Computed values

r2SCAN run on Mg3Ir4Al7 (space group C2/m) finished: NN Ir–Al separation = 2.43 Å, NN Mg–Ir separation = 2.58 Å
r²SCAN+rVV10 run on CsLiCeCl6 (space group P-31c) finished: NN Li–Cl separation = 2.57 Å, NN Ce–Cl separation = 2.63 Å, NN Cs–Cl separation = 3.43 Å
r2SCAN run on ordered V3W0.75Mo0.25 (space group P4/mmm) finished: V–V nearest-neighbor distance = 2.62 Å, NN V–W separation = 2.62 Å, NN V–Mo separation = 2.63 Å
r²SCAN+U run on Bi2NiRhO6 (space group P2_1/c) finished: NN Rh–O separation = 2.01 Å, NN Ni–O separation = 2.06 Å, NN Bi–O separation = 2.26 Å
r2SCAN run on CrRh4CuIn2 (space group P4/mmm) finished: NN Cr–Rh separation = 2.68 Å, NN Rh–In separation = 2.68 Å, NN Rh–Cu separation = 2.69 Å
r²SCAN+rVV10 run on PbAcInCl6 (space group P4_2nm) finished: NN Ac–Cl separation = 2.88 Å, NN Pb–Cl separation = 2.88 Å, NN In–Cl separation = 3.06 Å
r2SCAN run on Zr2NiAl (space group P2_1/m) finished: NN Ni–Al separation = 2.55 Å, NN Zr–Ni separation = 2.59 Å
r2SCAN run on WRh6Pt (space group C2/m) finished: Rh–Rh nearest-neighbor distance = 2.65 Å, NN W–Rh separation = 2.67 Å, NN Rh–Pt separation = 2.72 Å
r2SCAN run on Pd15ZnBi4 (space group P4/mmm) finished: Pd–Pd nearest-neighbor distance = 2.73 Å, NN Pd–Zn separation = 2.73 Å, NN Pd–Bi separation = 2.81 Å
r²SCAN+rVV10 run on Cs2TlCl5 (space group Pnma) finished: NN Tl–Cl separation = 2.51 Å, NN Cs–Cl separation = 3.51 Å
r2SCAN run on CmSiS3 (space group P2_1/c) finished: NN Si–S separation = 2.11 Å, closest curium–sulfur separation = 2.81 Å
r2SCAN run on SrCaCd2Pb2 (space group P3m1) finished: NN Cd–Pb separation = 2.98 Å, NN Ca–Cd separation = 3.26 Å, NN Sr–Cd separation = 3.35 Å
r2SCAN run on Hf2VNi2Pd2As4 (space group Pm) finished: NN Ni–As separation = 2.36 Å, NN V–As separation = 2.46 Å, NN Pd–As separation = 2.47 Å, NN Hf–As separation = 2.70 Å
r2SCAN run on Ba8PdPtAg2 (space group P2/m) finished: NN Ba–Pt separation = 3.14 Å, NN Ba–Pd separation = 3.17 Å, NN Ba–Ag separation = 3.34 Å
r2SCAN run on Y2Zn4Al3 (space group Cmce) finished: NN Zn–Al separation = 2.55 Å, NN Y–Zn separation = 3.07 Å
r2SCAN run on YScPd2Bi2 (space group Pm) finished: NN Sc–Pd separation = 2.77 Å, NN Pd–Bi separation = 2.78 Å, NN Y–Pd separation = 2.86 Å
r2SCAN run on YGaSn (space group I4_1md) finished: NN Ga–Sn separation = 2.57 Å, NN Y–Ga separation = 3.23 Å
r2SCAN run on NaPu2F6 (space group I4/mmm) finished: NN Pu–F separation = 2.38 Å, NN Na–F separation = 2.47 Å
r²SCAN+rVV10 run on C19H17BrO2 (space group P-1) finished: NN C–H separation = 1.08 Å, NN C–O separation = 1.21 Å, C–C nearest-neighbor distance = 1.33 Å, NN C–Br separation = 1.89 Å
r2SCAN run on MnPt3Al (space group C2/c) finished: NN Pt–Al separation = 2.59 Å, NN Mn–Pt separation = 2.60 Å
r²SCAN+rVV10 run on CaPbZnCl6 (space group P-31c) finished: NN Zn–Cl separation = 2.46 Å, NN Ca–Cl separation = 2.71 Å, NN Pb–Cl separation = 2.89 Å
r²SCAN+rVV10 run on ZnInGaTe3S (space group P1) finished: NN Ga–S separation = 2.31 Å, NN Zn–S separation = 2.35 Å, NN In–S separation = 2.52 Å, NN Ga–Te separation = 2.62 Å
r2SCAN run on Ca2RhPt3Ge4 (space group P-4m2) finished: NN Pt–Ge separation = 2.47 Å, NN Rh–Ge separation = 2.50 Å, NN Ca–Pt separation = 3.19 Å
r2SCAN run on La4Cu3Ag (space group Pmm2) finished: Cu–Cu nearest-neighbor distance = 2.69 Å, NN Cu–Ag separation = 2.77 Å, NN La–Cu separation = 2.94 Å